DFT results

At the ωB97X-D3(BJ) level, gaseous InF3(PMe3) (name: trifluoro(trimethylphosphine)indium) shows an In–F interatomic distance (central atom to ligand) of 1.965 Å, an In–P distance of 2.538 Å, a bond angle ∠(F–In–F) of 116 deg, a smallest F–In–P bond angle of 101 deg and a largest F–In–P bond angle of 103 deg.